Computed values

When an orthorhombic Y<sub>3</sub>Rh<sub>3</sub>Ga<sub>8</sub>(011) slab [Immm] is calculated with r2SCAN, the surface energy per unit area is 1.38 J/m².
When the (11-21) surface of LiPF6·3H2O [P63mc] is calculated with r2SCAN+rVV10, the surface energy per unit area is 0.27 J/m².
We ran r2SCAN+rVV10 on the (111) surface of Cu [Fm-3m] and found that its surface energy per unit area is 1.89 J/m². Experimentally, Cu (Fm-3m) has a mean surface energy of 1.65 J/m² (solid-vapor).
When a monoclinic LaNi<sub>2</sub>In<sub>2</sub>(310) slab [C2/m] (without spin polarization) is calculated with r2SCAN, the surface energy per unit area is 0.94 J/m².
We ran r2SCAN on a monoclinic B<sub>8</sub>O(010) slab [Cm] and found that its surface energy per unit area is 2.79 J/m².
We ran r2SCAN on the (110) surface of Nb2OsB2 [P4/mnc] and found that its surface energy per unit area is 3.14 J/m².
We ran r2SCAN+rVV10 on an orthorhombic Cu<sub>5</sub>Si<sub>2</sub>(151) slab [Cmcm] and found that its surface energy per unit area is 1.30 J/m².
When a cubic CoAl<sub>2</sub>(311) slab [Fd-3m] (without spin polarization) is calculated with r2SCAN, the surface energy per unit area is 1.99 J/m².
When a monoclinic ferric phosphate(001) slab is calculated with r2SCAN+U, the surface energy per unit area is 0.63 J/m².
We ran r2SCAN on a monoclinic samarium pyrogermanate(132) slab [C2/m] and found that its surface energy per unit area is 1.08 J/m².
We ran r2SCAN+rVV10 on a triclinic ScGe<sub>3</sub>Te<sub>6</sub>(11-1) slab [P-1] and found that its surface energy per unit area is 0.29 J/m².
When an orthorhombic ThMnCo<sub>4</sub>(131) slab [Cmmm] is calculated with r2SCAN, the surface energy per unit area is 1.87 J/m².
When a rhombohedral HfSnO<sub>3</sub>(0001) slab [R-3] is calculated with r2SCAN+rVV10, the surface energy per unit area is 0.13 J/m².
We ran r2SCAN on a cubic ZrW<sub>7</sub>(310) slab [Im-3m] and found that its surface energy per unit area is 3.58 J/m².
When the (10-11) surface of GeSb3Se6 [R3] is calculated with r2SCAN+rVV10, the surface energy per unit area is 0.27 J/m².
We ran r2SCAN on a tetragonal Cu<sub>6</sub>ZnFe<sub>2</sub>Ge<sub>3</sub>S<sub>12</sub>(100) slab [I-4] and found that its surface energy per unit area is 1.10 J/m².
When the (130) surface of Na2NiO2 [Cmc21] (no spin) is calculated with r2SCAN+rVV10, the surface energy per unit area is 1.13 J/m².
When a monoclinic La<sub>3</sub>YSc<sub>4</sub>O<sub>12</sub>(12-1) slab [Pm] is calculated with r2SCAN, the surface energy per unit area is 1.26 J/m².
When a tetragonal Al<sub>2</sub>SiTe(101) slab [I-42d] is calculated with r2SCAN+rVV10 (remark: may be polar), the surface energy per unit area is 0.94 J/m².
When the (013) surface of LaMg2Ga4 [Immm] is calculated with r2SCAN, the surface energy per unit area is 0.81 J/m².
We ran r2SCAN on an orthorhombic Hf<sub>3</sub>SnC(130) slab [Cmcm] and found that its surface energy per unit area is 1.70 J/m².
We ran r2SCAN+rVV10 on an orthorhombic Hf<sub>3</sub>O<sub>3</sub>N<sub>2</sub>(100) slab [Cmcm] and found that its surface energy per unit area is 1.52 J/m².
We ran r2SCAN+rVV10 on an orthorhombic BaZn<sub>3</sub>Al<sub>2</sub>(001) slab [Cmcm] and found that its surface energy per unit area is 0.95 J/m².
We ran r2SCAN+rVV10 on a monoclinic Pb<sub>3</sub>Tb<sub>14</sub>Se<sub>24</sub>(10-1) slab [C2] and found that its surface energy per unit area is 0.71 J/m².